| compound | space group | method | remark | B_0 [GPa] |
|---|---|---|---|---|
| tetragonal ordered Mg0.5Zn0.5Se | I-42d | PBEsol | - | 56 |
| VNb5N6 | R32 | SevenNet-l3i5 (machine-learned potential) | - | 280 |
| trigonal NbMoSSe3 | P3m1 | rVV10 | - | 49 |
| trigonal AgRb2GaF6 | P-3m1 | PBEsol | - | 17 |
| rhombohedral Y3Ag3ZrTe8 | R-3m | PET-OMAD-S (machine-learned potential) | - | 47 |
| monoclinic Sr2ZnO2Br2 | C2/m | MACE-MPA-0 (machine-learned potential) | - | 42 |
| cubic RbBaP | F-43m | PET-OMAD-S (machine-learned potential) | - | 20 |
| tetragonal BaFe2PAs | I4mm | PET-OMat-S (machine-learned potential) | - | 77 |
| tetragonal Ga4As2BiP | I-4 | PBEsol | - | 63 |
| tetragonal ordered Sr0.5Ca0.5O | I4_1/amd | PBEsol | - | 103 |
| monoclinic Ba2BiNbO6 | C2/m | MACE-MPA-0+D3(BJ) (machine-learned potential) | - | 130 |
| orthorhombic Rb4AuBr3 | Cmmm | PET-OMAD-S (machine-learned potential) | - | 13 |
| rhombohedral Ag2PbSnCl6 | R3 | PBEsol | - | 29 |
| RuAuZn2 | Fm-3m | PBEsol | - | 184 |
| rhombohedral ordered In0.5Al2.5N2Sb | R3 | PBEsol | - | 85 |
| rhombohedral Ag2Ni3Sn2 | R-3m | MACE-MPA-0 (machine-learned potential) | - | 98 |
| monoclinic Mg3GeC2N6 | C2/m | PBEsol | doubtful: it relaxed to a cell whose proportions differ from the given one's by over 8% | 82 |
| VWSe3Te | P3m1 | rVV10 | - | 45 |
| MgZn4O5 | C2/m | MACE-MPA-0 (machine-learned potential) | - | 174 |
| Ta2GaSi | R3m | PET-OMAD-S (machine-learned potential) | doubtful: it relaxed to a cell whose proportions differ from the given one's by over 8% | 155 |
| orthorhombic Hf2MnVPt4 | Cmmm | PET-OMat-S (machine-learned potential) | - | 146 |
| cubic ordered Mg0.75Hg0.25Se | P-43m | LDA | - | 52 |
| SrBeSbH | P3m1 | PBEsol | - | 53 |
| monoclinic Li4Sr3SnGeN6 | Cm | SevenNet-0 (machine-learned potential) | - | 70 |
| Ti2Os3P2 | R3m | PET-OMat-S (machine-learned potential) | - | 213 |
| BaCuAs | P-6m2 | r²SCAN | - | 57 |
| trigonal ordered Sr0.5Ca0.5AuSn | P-3m1 | PBEsol | - | 58 |
| rhombohedral GaAlTe3 | R32 | PBEsol | - | 56 |
| Ta2Pt2In | I4/mmm | PBEsol | - | 170 |
| monoclinic Ba2PtI | P2_1/m | PBEsol | - | 30 |
| tetragonal Li4OI2 | I4/mmm | SevenNet-0 (machine-learned potential) | - | 9 |
| tetragonal In2Al5P7 | I-4m2 | PBEsol | - | 81 |